Crystal & Space group & Functional & Volume [Å³ per atom] \\
\hline
trigonal LiNaGeF₆ & P312 & DFT-r2SCAN & 11.8 \\